rev-vdW-DF2 gives Hf3TeS2H3Br3 (Cm) (remark: doubtful: it includes the strain energy of another functional's geometry) a mixing enthalpy with respect to R3m HfSHBr and R3m HfTeHBr of 3.225 meV/atom.